Ni6YSi4 (P-6m2, No. 187) was studied in DFT-r2SCAN, where its critical temperature T_c (Coulomb pseudopotential μ* = 0.10) equals 0.00 K and its critical temperature T_c (Coulomb pseudopotential μ* = 0.16) equals 0.00 K.